Calculations on the surface reaction SiH3CH3* → SiH2CH3* + H* over CoSi(100) (Co/Si termination) at a Me-amd coverage of 3.2 per nm² (1.56 nm² cell, Me-amd: N,N'-dimethylacetamidinate) with optB88-vdW//rev-vdW-DF2 (remark: not checked against measurements; it may split as it lands; the layer rearranges into a lower form than its reference; the layer has a lower arrangement that the search missed) yield an energy of reaction with all species adsorbed separately of -0.18 eV.
With RPBE//rev-vdW-DF2, we obtain for the surface step Al(CH3)3* + CuI* → Al(CH3)3I* + Cu* on the Al/Cu-terminated (101) surface of θ-CuAl2 (remark: this method puts whole depositions too far uphill) an energy of reaction with all species adsorbed separately of 0.06 eV.
With rev-vdW-DF2, we obtain for CH2CHCC* → CHCHCC* + H* on Rh(100) (remark: not checked against measurements) an energy of reaction with all species adsorbed separately of -0.07 eV.
Calculations on the reaction AlH2(EtCp)* → AlH(EtCp)* + H* on Al-terminated Ni2Al3(10-11) with optB88-vdW//rev-vdW-DF2 (remark: this method puts whole depositions too far uphill; an adsorbate's ring lies on the surface, and has nearly left its metal) yield an energy of reaction with all species adsorbed separately of 0.02 eV.
Calculations on the reaction H2* → 2 H* on Al-terminated RuAl(100) precovered with 3.7 N(CH3)2 per nm² (1.07 nm² cell) with rev-vdW-DF2 (remark: not checked against measurements; the layer rearranges into a lower form than its reference; the layer has a lower arrangement that the search missed) yield an energy of reaction with all species adsorbed separately of -0.39 eV.
With rev-vdW-DF2, we obtain for the elementary step MoBr4(ads) + SiCl3(ads) → MoBr3(ads) + SiBrCl3(ads) on Si-terminated hexagonal MoSi2(10-11) (remark: this method puts whole depositions too far uphill; the surface itself rearranges) an energy of reaction with all species adsorbed separately of 0.40 eV.
Calculations on the reaction Zr-O + NH3 → Zr-NH2 + H-O of one molecule with one Zr-O bond in a-Zr2Al2O7 (at one 2.03 Å bond picked for a low transition state and for a low product, with the attacked Zr bonded to 7 O, and the leaving O to 1 Al and 2 Zr at angles of 104° and 129° to the bond) with r2SCAN+rVV10 (remark: this method missed its lab check on reaction energies; a learned potential made the glass; other bonds change too; the search is unsure in glasses with a metal; the attacked bond doesn't fully break) yield an overall reaction energy from the free gas molecule and guest-free glass to the product (negative if downhill) of 0.57 eV.
With rev-vdW-DF2, we obtain for the reaction CH3CH2CH2CH* → CH3CH2CH2C* + H* on Si/Ti-terminated C54-TiSi2(131) (axes a < b < c) (remark: not checked against measurements) an energy of reaction with all species adsorbed separately of 0.19 eV.
Calculations on the reaction Si-C + H2S → Si-SH + H-C of one molecule with one Si-C bond in a-SiC:H with 42 at.% H (modeled as Si40C44H60) (at one 1.86 Å bond picked as typical, with the attacked Si bonded to 1 H and 3 C, and the leaving C to 4 Si at angles of 95°, 104° and 109° to the bond) with PBE0-D3(BJ) on r2SCAN+rVV10 geometries (remark: the same calculation in r2SCAN+rVV10 missed its lab check on reaction energies; the glass is a bond-switching model) yield an overall reaction energy from the free gas molecule and guest-free glass to the product (negative if downhill) of 1.30 eV.
With RPBE//r2SCAN+rVV10, we obtain for the ligand transfer F* + SiHCl(CH3)2 → Cl* + SiHF(CH3)2, which hands Cl to a top Pb atom (originally bonded to 7 F) on (111) crystal plane of beta-phase PbF2, as a surface (1.35 nm² cell) (remark: not checked against measurements; may include a rearrangement of the surface; other bonds change too) a ΔE (separated reactants → separated products) of 0.49 eV and an energy of the desorbed gaseous product relative to its adsorbed state of 0.41 eV.
With ωB97M-V//r2SCAN+rVV10, we obtain for the reaction GeCl4(g) + H* → GeCl3* + HCl(g) (exchange with a surface group; the two bonds swap partners) at a surface Ge atom on hydrogen-passivated germanium (001) surface with 2×1 periodicity (2.56 nm² cell) (remark: not checked against measurements) an energy of the separated products relative to the separated reactants of -0.53 eV.
Calculations on dissociation of adsorbed HCO into CO* and H* on Si-terminated Mo5Si3(110) with r2SCAN+rVV10//rev-vdW-DF2 (remark: not checked against measurements) yield an energy of reaction with all species adsorbed separately of -0.65 eV.
With RPBE//rev-vdW-DF2, we obtain for the reaction CH3* → CH2* + H* on Ru/Si-terminated CsCl-type RuSi(110) precovered with 8.2 CH3 per nm² (0.97 nm² cell) (remark: not checked against measurements; the surface itself rearranges; the layer rearranges into a higher form than its reference, and a lower one may exist) an energy of reaction with all species adsorbed separately of 0.00 eV.
With RPBE//rev-vdW-DF2, we obtain for the reaction cyclo[CH(SiI)CHCHCHCH]* → (Cp)* + SiI* on Si-terminated ZrSi2(021) (axes c < a < b) (remark: not checked against measurements) an energy of reaction with all species adsorbed separately of -0.70 eV.
Calculations on cyclo[CH(CH3)CH2CH2CH2CH2]* dissociation to cyclo[C(CH3)CH2CH2CH2CH2]* + H* over the Sc/Si-terminated (010) surface of ScSi (indexed with c < a < b) with RPBE//rev-vdW-DF2 (remark: not checked against measurements) yield an energy of reaction with all species adsorbed separately of 0.39 eV.
Calculations on the reaction Ca-O + HF → Ca-F + H-O of one molecule with one Ca-O bond in a-CaMgSi2O6 (at one 2.29 Å bond picked for a low transition state, with the attacked Ca bonded to 7 O, and the leaving O to 1 Si, 1 Mg and 1 Ca at angles of 93° and 143° to the bond) with rev-vdW-DF2 on r2SCAN+rVV10 geometries (remark: the same calculation in r2SCAN+rVV10 missed its lab check on reaction energies; a learned potential made the glass; other bonds change too; the search is unsure in glasses with a metal; the molecule falls apart with no barrier; includes a lasting rearrangement of the glass) yield an overall reaction energy from the free gas molecule and guest-free glass to the product (negative if downhill) of -1.61 eV.